Calculated properties

isolated W adatom on Mo(110) with 25% Ti in the top layer / r2SCAN+rVV10 (remark: the added element's arrangement is assumed) / distance to the nearest Mo atom (at the easiest hop's saddle): 2.31 Å / height above the clean surface's outermost atom (at the easiest hop's saddle): 1.76 Å / Bader charge (at the easiest hop's saddle): -0.38 e / magnitude of its Hirshfeld spin moment (at the easiest hop's saddle): 0.00 μB